DFT results

HSE06 run on IrLu3O7 in P21/m finished: calculated smallest direct band-gap energy Eg,dir = 1.84 eV
r²SCAN run on Mg2S4Sn in P4122, 119Sn Mössbauer spectrum finished: Sn IS vs. CaSnO3 or SnO2 = 1.06 mm/s, ΔEQ(Sn) = -0.16 mm/s, main component Vzz of the EFG tensor at Sn = 1.73 ×10²¹ V/m², quadrupole asymmetry parameter for tin = 0.82
r²SCAN run on AgGdMg in P-62m finished: largest spin magnetic moment in an atom-centered sphere = 7.33 Bohr magnetons
r²SCAN run on dimolybdenum nitride in Pmmn finished: ε″ (interband, 3 eV) = 25, ε″ (interband, 5 eV) = 15
r²SCAN run on LaPd5Ge2 in Immm (remark: metallic, and in good metals electrons carry most of the heat) finished: B/G = 3.04, longitudinal elastic wave velocity (vl) = 4.52 km s⁻¹, sound velocity vT (shear mode) = 2.16 km s⁻¹, Debye sound velocity vD = 2.43 km s⁻¹, ΘD = 277 K, minimum lattice thermal conductivity κ_min = 0.72 W/(m K)
r²SCAN run on In2Pt9Sc in P4/mmm finished: formation enthalpy = -0.67 eV per atom
r²SCAN+rVV10 run on CrSiSe3 in R-3 finished: mean Cr Bader volume = 11.1 Å³, mean Si Bader volume = 10.4 Å³, mean Se Bader volume = 29.5 Å³
r²SCAN run on Al3NbPd2 in P4/mmm finished: DOS at EF = 0.28 per eV per atom
r²SCAN run on MgPdSi2Sr in I-4m2 finished: unscreened Drude plasma energy = 4.40 eV, smallest principal Drude plasma energy ħω_p = 4.31 eV, ħω of the lowest plasmon = 14.20 eV, solar absorptance of an opaque sample = 50 %, daylight transmittance of a 10 nm film = 36 %, bandwidth of hyperbolic dispersion = 0.00 eV
r²SCAN + SOC run on ordered Rb0.5Na0.5ZnF3 in P4/mmm finished: valence-band spin splitting = 0.00 meV, spin-splitting parameter α of the valence band = 0.00 eV Å, CB spin splitting = 0.00 meV, spin-splitting parameter α of the conduction band = 0.00 eV Å
r²SCAN run on Sb2Ta3V3 in R32 finished: ε″ (interband, 3 eV) = 17, ε″ (interband, 5 eV) = 9.6
r²SCAN+rVV10 run on S3SeSnSr2 in Ama2 finished: convex hull distance ΔE_hull = 42 meV atom⁻¹, cohesive energy = 4.35 eV per atom, theoretical density = 4.02 g cm⁻³, formation energy per atom including spin-orbit coupling = -1.597 eV per atom
r²SCAN run on CuLa6Mg in I4/mmm finished: formation enthalpy = -0.03 eV per atom
r²SCAN+rVV10 run on GdRb2S4Y in P-3m1 finished: convex hull distance ΔE_hull = 1 meV atom⁻¹, cohesive energy = 4.98 eV per atom, theoretical density = 4.16 g cm⁻³
r²SCAN+rVV10 run on S4Sr2U in Pbam finished: hole eff. mass (c direction) = 1.2 m_0, hole effective mass along a = 13 m_0
r²SCAN + SOC run on InKMo2O8 in Pnma finished: r²SCAN bandgap including SOC = 4.24 eV